Calculated properties

Task: estimate the DFT (PBEsol) result for Ta2Ir5RuAl4 (I4/mmm).
Answer: near-Fermi-level density of states (DOS, window half-width ≈ 0.4 eV) 0.392 states/eV per atom

Task: estimate the hybrid DFT (HSE06) result for TiSe (Pnma) (+1.6% uniaxial strain along [001]).
Answer: calculated electronic band gap 0.0 eV

Task: estimate the DFT (PBEsol) result for La4Pd3Rh (P-1) (P1 order with 50% unlike pairs).
Answer: near-Fermi-level density of states (DOS, window half-width ≈ 0.4 eV) 0.693 states/eV per atom and ΔE vs. Cm order -2.553 meV/atom

Task: estimate the mTASK result for Pb5SSe4 (I4/m, no. 87).
Answer: calculated direct gap Eg,dir 1.336 eV

Task: estimate the vdW-DF3-opt2 result for Ni3Cu3Ga2 (Pmmm) (+3% biaxial strain in the (010) plane).
Answer: near-Fermi-level density of states (DOS, window half-width ≈ 0.2 eV) 0.310 states/eV per atom

Task: estimate the MACE-MPA-0 (machine-learned potential) result for HfAuZn4 (P6/mmm) (-2.4% uniaxial strain along [0001]).
Answer: strain-induced change in total energy 3.586 meV/atom and stress along the uniaxial loading direction (positive for tension) -3.042 GPa

Task: estimate the optPBE-vdW result for Sn2Ge3Te5 (R-3m, no. 166) (remark: doubtful: it includes the strain energy of another functional's geometry).
Answer: E_form -0.2 eV atom⁻¹

Task: estimate the SevenNet-0 (machine-learned potential) result for W2CoPt4Cu (P4/mmm, no. 123).
Answer: lowest zone-center optical phonon frequency (negative if imaginary) 42.11 cm-1

Q: What does DFT (r2SCAN) give for Hf2ZrTiSi4 (Pm, no. 6) (-1.5% uniaxial strain along [100])?
A: The distance from Zr to its farthest first-shell neighbor is 2.881 Å and the average Poisson strain is 0.356 %.

Task: estimate the optPBE-vdW result for CoAg2Sn4 (C2/m) (on the lattice of PdAg2Sn4).
Answer: near-Fermi-level density of states (DOS, window half-width ≈ 0.2 eV) 0.470 states/eV per atom

Q: What does AM05 give for Nb3Cr (C2/m, no. 12)?
A: The calculated electronic band gap is 0.0 eV.

Q: What does PET-OMat-S (machine-learned potential) give for Mg3Cd3SSe5 (P3m1, no. 156)?
A: The lowest zone-center optical phonon frequency (negative if imaginary) is 25.78 cm-1.

Q: What does HSEsol give for W3GaC2 (P63/mmc)?
A: The near-Fermi-level density of states (DOS, window half-width ≈ 0.4 eV) is 0.474 states/eV per atom.

Q: What does MACE-MPA-0 (machine-learned potential) give for AgPS2 (P4mm, no. 99)?
A: The cell volume per atom is 19 Å^3/atom.

Task: estimate the hybrid DFT (HSE06) result for Ni5GaP (P4/mmm, no. 123).
Answer: B0 203 GPa

Q: What does TM give for Pt6ZnSb (P4/mmm)?
A: The near-Fermi-level density of states (DOS, window half-width ≈ 0.2 eV) is 0.541 states/eV per atom.